When a (11$\bar{2}$0)-oriented NaBC surface (P6$_{3}$/mmc) (d$_{slab}$ = 5.6 Å) is calculated with HSE06, the ionization energy is 3.2 eV.
When a neutral Te vacancy (V$_\text{Te}$) in Ge$_{2}$SeTe (R3m) (28-atom cell, μ$_{i}$ = μ$_{i}$(pure element)) is calculated with PET-MAD-S 1.6 (machine-learned potential) (remark: doubtful: it includes the strain energy of another functional's geometry), the defect formation energy is 2.4 eV.
We ran HSE06 on a neutral Y vacancy (V$_\text{Y}$) in L12 YPd$_{3}$ (32 atoms per supercell) and found that its density of states within about 0.4 eV of the Fermi level is 0.389 states/eV per atom.
We ran PET-OMat-S (machine-learned potential) on a (11$\bar{2}$0)-oriented TmPtP surface (P$\bar{6}$m2) (d$_{slab}$ = 4.1 Å) and found that its surface energy is 1.4 J/m2.